Computed values

| Formula | Space group | Method | Volume [Å³ per atom] |
|---|---|---|---|
| AlSeTe₃TlZn | P1, no. 1 | DFT-LDA | 28.8 |